Calculations on P on As's site at the antiphase boundary on (110) in GaAs (space group F-43m) (after a lateral shift from the ideal structure, charge state 0) with r2SCAN (VASP) (remark: not checked against measurements; the reference site may not be converged) yield a segregation energy (on the site nearest the fault plane, negative if bound) of 0.028 eV and a segregation energy (on the lowest site near the fault, negative if bound) of -0.023 eV. With r2SCAN+rVV10, we obtain for Hf(OMe)4 adsorbed on bare Ru(0001) (molecularly adsorbed at 0.99 per nm²) a net Bader charge on the adsorbate of -0.17 e and a work function change on adsorption of -1.28 eV. With r2SCAN+rVV10, we obtain for a free-standing (001) film of 5 cation layers cut from non-polar orthorhombic (Pbcn) HfO2 (indexed on a 4.9 × 5.7 × 5.2 Å cell, bare) (remark: not checked against measurements; the k-mesh can miss a band edge) an electron affinity (from the bulk band edge, mean of both faces) of 2.29 eV. With r2SCAN ΔSCF on HSE06 geometries, we obtain for a Ga atom (bonded to 4 O at 1.82 to 1.86 Å; 4.6 Å into the β-Ga2O3 from the interface) in a stack of amorphous SiO2 on β-Ga2O3(001) (remark: atoms' shifts narrowly missed their lab check; one small model of the interface) a core-level Ga 2p binding-energy shift (relative to the mean line inside the β-Ga2O3) of 0.01 eV. Calculations on interstitial H (charge 0; as H on metal; nearest metals Zn at 1.8 Å, Zn at 1.8 Å, In at 2.7 Å, Ga at 2.9 Å and In at 3.1 Å) in amorphous InGaZnO4 of low density (4.75 g/cm³) with r²SCAN (remark: not checked against measurements; a learned potential made the glass; the structure isn't a minimum in HSE06; this form is never the stable one in HSE06) yield a standard deviation of the whole ESR pattern from In, Ga and H hyperfine splittings of 14.9 mT, a standard deviation of the whole ESR pattern from In, Ga and H hyperfine splittings (without the nucleus that adds most) of 7.1 mT and a participation ratio of the spin (as a share of a cell of about 170 atoms) of 0.048. With r2SCAN+rVV10//rev-vdW-DF2, we obtain for the RhSi(011) surface process H2O* + Cl* → HCl* + OH* (terminating layer Si, MnP-type crystal, axis order b < a < c) (remark: the same calculation in rev-vdW-DF2 missed its lab check; a lower minimum lies just before the saddle; the top lies below the separated reactants or products) an activation barrier from the separately adsorbed reactants of 0.45 eV. Calculations on the gas-phase reaction Zr(NMe2)3(acac) → Zr(NMe2)3 + acac (acac: acetylacetonato) with a collision-limit estimate on ωB97M-V//PBE0-D3(BJ) (remark: not checked against measurements) yield a log10 of an upper bound on the high-pressure rate constant in s⁻¹ (200 °C) of -35.3, a log10 of an upper bound on the high-pressure rate constant in s⁻¹ (300 °C) of -25.5 and a log10 of an upper bound on the high-pressure rate constant in s⁻¹ (400 °C) of -18.6. With PBE0-D3(BJ)/SMD//B3LYP-D4, we obtain for the silicon wet-etch step in which aqueous HF breaks the Si-O bond of the model cluster SiH(SiH3)2-OH (plus 3 explicit H2O, etchant conc. 1 M, proceeding associatively) (remark: this method missed its lab check) a Gibbs energy barrier at 25 °C (largest rise from the reactants or any minimum reached first) of 58.9 kJ/mol and a log10 of the Eyring rate per bond in s⁻¹ (25 °C, 1 mol/L of etchant) of 2.5.